Computed values

With HSEsol+SOC, we obtain for intermetallic Pd3Cu (Pmm2) a calculated energy gap of 0.0 eV. With r2SCAN50, we obtain for CdSiN2 (I-42d) a calculated energy gap of 6.0 eV. With HSE06 hybrid DFT, we obtain for MgAgGaSe3 (Cm) a calculated energy gap of 1.3 eV. With OFR2, we obtain for Hf2N2S (P-3m1) (at 8 GPa) a calculated energy gap of 0.9 eV. Calculations on Ti4Ga2CN (P-3m1) with HSE06 hybrid DFT yield a calculated energy gap of 0.0 eV. Calculations on Mo3S3Se2Te (P3m1) with GFN1-xTB (tight binding) (remark: doubtful: it relaxed to a cell whose proportions differ from the given one's by over 8%) yield a calculated energy gap of 0.2 eV. With HSE06 hybrid DFT, we obtain for InAsSnS (R3m) (at the lattice parameters of InSbSnS) a calculated energy gap of 0.0 eV. With HSE06 hybrid DFT, we obtain for AlSbO4 (P2/c) (at the lattice parameters of AlVO4) a calculated energy gap of 5.4 eV.